First-principles data

Formula & Symmetry & Theory & Remark & Energy of formation [eV per atom] \\
\hline
Zn4Mg2S5Te & P3 & PET-MAD-S 1.6 (machine-learned potential) & - & -1.14 \\
Pd2Ta3HfSi4 & Cm & BEEF-vdW & - & -0.61 \\
Ru4FeMnHf2 & I4/mmm & LDA & - & -0.20 \\
Zr3SrBa2O9 & P3m1 & MACE-MPA-0 (machine-learned potential) & - & -3.37 \\
copper(II) metasilicate (CuSiO3) & Pmma & PBEsol+D3(BJ) & not the ground state; doubtful: it includes the strain energy of another functional's geometry & -1.78 \\
PdRb2ClF2Br & Amm2 & PET-MAD-S 1.6+D3(BJ) (machine-learned potential) & - & -2.01 \\
Zr2ZnAl3 & P63/mmc & LDA & - & -0.53 \\
HfNbCAl & P63mc & HSE06 & doubtful: it includes the strain energy of another functional's geometry & -0.74 \\